Formula	Symmetry	Functional	Result
tetragonal HfZr2Fe3 intermetallic	P4/mmm, #123	r2SCAN	occupation n_5d per Hf atom 3.1; occupied Hf 5d band centre relative to EF -2.21 eV; occupation n_4d per Zr atom 3.2; occupied Zr 4d band centre relative to EF -2.13 eV; occupation n_3d per Fe atom 6.9; occupied Fe 3d band centre relative to EF -1.52 eV
triclinic potassium europium copper chloride K2EuCuCl6	P-1, #2	r2SCAN+U+rVV10	occupation n_3p per K atom 6.0; occupied K 3p band centre relative to EF -13.27 eV; occupation n_5d per Eu atom 1.6; occupation n_4f per Eu atom 6.6; occupied Eu 4f band centre relative to EF -0.68 eV; occupation n_3d per Cu atom 9.6
Ra2Yb(BO3)2	C2/m	r2SCAN	occupation n_4f per Yb atom 13.9
K2PaNpSe4	P2/m	r2SCAN+rVV10	occupation n_3p per K atom 6.0; occupied K 3p band centre relative to EF -15.30 eV; occupation n_6d per Pa atom 2.4; occupation n_5f per Pa atom 1.8; occupied Pa 5f band centre relative to EF -1.05 eV; occupation n_6d per Np atom 2.0
tetragonal chromium manganese iron germanide CrMnFeGe	I-4m2, #119	r2SCAN	occupation n_4s per Ge atom 1.4; occupied Ge 4s band centre relative to EF -9.68 eV; occupation n_4p per Ge atom 3.5; occupied Ge 4p band centre relative to EF -4.00 eV
monoclinic barium mercury plutonium sulfide Ba2HgPuS5	Cc, #9	r2SCAN+rVV10	occupation n_5p per Ba atom 6.0; normalized first moment of the occupied Ba 5p projected density of states about the VBM -12.06 eV; occupation n_5d per Hg atom 9.9; normalized first moment of the occupied Hg 5d projected density of states about the VBM -6.42 eV; occupation n_6d per Pu atom 2.4; occupation n_5f per Pu atom 5.0
cubic strontium tantalum oxide Sr6TaO8	Fm-3m, #225	r2SCAN	occupation n_5d per Ta atom 2.4; normalized first moment of the occupied Ta 5d projected density of states about the VBM -7.06 eV; occupation n_2p per O atom 5.2; normalized first moment of the occupied O 2p projected density of states about the VBM -5.48 eV
monoclinic Cl6Hg3PaS2	C2/m, #12	r2SCAN+rVV10	occupation n_5f per Pa atom 1.8; occupied Pa 5f band centre relative to EF -1.72 eV
hexagonal TiV6Sn6 intermetallic	P6/mmm, #191	r2SCAN	occupation n_5p per Sn atom 2.9; occupied Sn 5p band centre relative to EF -3.22 eV
cubic cobalt iron chromium sulfide CoFeCr4S8	F-43m, #216	r2SCAN	occupation n_3p per S atom 4.8; normalized first moment of the occupied S 3p projected density of states about the VBM -3.82 eV
orthorhombic Br2Cl2K2Ni	Fmmm, #69	r2SCAN+U+rVV10	occupation n_3p per K atom 6.0; normalized first moment of the occupied K 3p projected density of states about the VBM -12.02 eV; occupation n_3d per Ni atom 8.2; normalized first moment of the occupied Ni 3d projected density of states about the VBM -3.97 eV; occupation n_4p per Br atom 5.6; normalized first moment of the occupied Br 4p projected density of states about the VBM -1.27 eV
tetragonal Ca5Sn2Bi intermetallic	I4/mcm, #140	r2SCAN	occupation n_5s per Sn atom 1.6; normalized first moment of the occupied Sn 5s projected density of states about the VBM -7.22 eV; occupation n_5p per Sn atom 4.1; normalized first moment of the occupied Sn 5p projected density of states about the VBM -1.73 eV; occupation n_6s per Bi atom 1.9; normalized first moment of the occupied Bi 6s projected density of states about the VBM -10.79 eV
cubic barium bismuth phosphide Ba8BiP4	F-43m, #216	r2SCAN+rVV10	occupation n_3p per P atom 5.0; normalized first moment of the occupied P 3p projected density of states about the VBM -1.26 eV
monoclinic calcium plutonium nitride Ca3PuN4	C2/m, #12	r2SCAN	occupation n_6d per Pu atom 2.0; normalized first moment of the occupied Pu 6d projected density of states about the VBM -3.17 eV; occupation n_5f per Pu atom 5.1; normalized first moment of the occupied Pu 5f projected density of states about the VBM -1.70 eV; occupation n_2p per N atom 4.2; normalized first moment of the occupied N 2p projected density of states about the VBM -2.37 eV
monoclinic thallium silver uranium sulfide Tl2AgU2S6	C2/m, #12	r2SCAN+rVV10	occupation n_5f per U atom 2.8; occupied U 5f band centre relative to EF -1.38 eV; occupation n_3p per S atom 4.4; occupied S 3p band centre relative to EF -3.06 eV
rhombohedral F6RbTe	R-3m, #166	r2SCAN	occupation n_4p per Rb atom 6.0; normalized first moment of the occupied Rb 4p projected density of states about the VBM -9.46 eV; occupation n_5s per Te atom 1.3; normalized first moment of the occupied Te 5s projected density of states about the VBM -9.32 eV; occupation n_5p per Te atom 1.2; normalized first moment of the occupied Te 5p projected density of states about the VBM -7.45 eV